Calculated properties

PBEsol gives a (001) slab of PtRhSr4 (No. 15) (5.6 Å thick layer) a density of states within about 0.2 eV of the Fermi level of 0.616 states/eV per atom.
OFR2 predicts that Nb3VGa2C2 (P3m1) has a density of states within about 0.4 eV of the Fermi level of 0.466 states/eV per atom.
r²SCAN predicts that a neutral vacancy on the Rh sublattice in Ni2RhHf (No. 123) (supercell size: 32 atoms, reference: pure elements) has a defect formation energy of 2.34 eV.
PBEsol predicts that neutral antisite Mn on the W sublattice (site 1 of 2) in WMn3O6 (No. 148) (supercell size: 40 atoms, reference: pure elements) (remark: not the ground state) has a defect formation energy of 0.77 eV.
MS-B86bl predicts that InRhZrMg (No. 216) has a mean electron mass of 0.76 m_e.
rVV10 predicts that Ga2Te4Se (No. 12) (remark: doubtful: the gap is so narrow that the bands may be inverted) has a mean electron mass of 0.28 m_e.
MS0 gives Zn2GeSi2O8 (No. 12) a calculated widest gap near the Fermi level of 3.239 eV and a calculated gap between filled and empty levels of 3.239 eV.
PBEsol predicts that a neutral vacancy on the P sublattice (5-fold site) in protactinium diphosphide (No. 129) (in the phosphorus-rich limit, using a cell of 24 atoms) has a defect formation energy of 3.21 eV.
SG4 predicts that a neutral vacancy on the Pt sublattice in Pt2YLa2 (No. 127) (supercell size: 30 atoms, reference: pure elements) (remark: doubtful: it includes the strain energy of another functional's geometry) has a defect formation energy of 2.48 eV.
r²SCAN predicts that substitutional C on the O site (site 3 of 3) in calcium metavanadate (No. 12) (substituted fraction x = 1/18) (remark: doubtful: differences from other cells or methods may come from unequal k-meshes, smearings or other settings) has a largest spin moment on one atom of 0.923 μB.
HSE06 predicts that CrCo2GaC (P4/mmm) has a density of states within about 0.4 eV of the Fermi level of 0.359 states/eV per atom, a spin polarisation near the Fermi level of -27.42 % and a largest spin moment on one atom of 2.137 μB.
rVV10 gives a sheet of AcFBrI (R3m) (2 layers) a mean electron mass of 0.52 m_e.